* a free-standing (011) film of 12 cation layers cut from polar orthorhombic (Pca21) ZrO2, polar axis c, with 1 × (OH⁻ added on the positive face and H⁺ added on the negative face) per 38 Å² cell: r²SCAN+rVV10 (remark: not checked against measurements) separation of cation layers 1 and 2 (layer 1 at the face with positive polarization charge) 1.391 Å, separation of cation layers 2 and 3 (layer 1 at the face with positive polarization charge) 1.989 Å, separation of cation layers 3 and 4 (layer 1 at the face with positive polarization charge) 1.740 Å, separation of cation layers 4 and 5 (layer 1 at the face with positive polarization charge) 1.827 Å, separation of cation layers 5 and 6 (layer 1 at the face with positive polarization charge) 1.777 Å, separation of cation layers 6 and 7 (layer 1 at the face with positive polarization charge) 1.802 Å